We ran r²SCAN on ordered K2CuAs0.5Sb0.5 (Amm2) ([100] axis strained by -3%, remaining dimensions unchanged) (remark: doubtful) and found that its hole conductivity effective mass (directional harmonic mean) is 1.809 m_e.
We ran DFT-LDA on fluorine (Fmmm) (under 6 GPa pressure) and found that its hole conductivity effective mass (directional harmonic mean) is 1.148 m_e.
We ran AK13 on MgCd3Zn2Se6 (Cm) ((001) plane strained biaxially by -1.5%, remaining dimensions unchanged) and found that its hole conductivity effective mass (directional harmonic mean) is 0.594 m_e.
We ran DFT-LDA on CS2 (P42/mnm) (at 4 GPa) (remark: doubtful) and found that its hole conductivity effective mass (directional harmonic mean) is 0.559 m_e.
When W3S2Se2Te2 (P3m1) (under 1 GPa pressure) is calculated with r2SCAN+D3(BJ), the hole conductivity effective mass (directional harmonic mean) is 0.916 m_e.
We ran GGA-PBEsol on Si2C3 (C2/m) (uniaxial strain ε = -1% along [100]) and found that its hole conductivity effective mass (directional harmonic mean) is 0.404 m_e, its E_strain is 1.324 meV/atom and its uniaxial stress (+ tensile, − compressive) is -4.260 GPa.
When ordered In0.2Al0.8As0.8Sb0.2 (I-4m2) (+0.8% biaxial strain parallel to (001)) is calculated with LAK, the hole conductivity effective mass (directional harmonic mean) is 0.253 m_e.
We ran rVV10 on C7H8N4S (P21) (under 1 GPa pressure) and found that its hole conductivity effective mass (directional harmonic mean) is 2.980 m_e.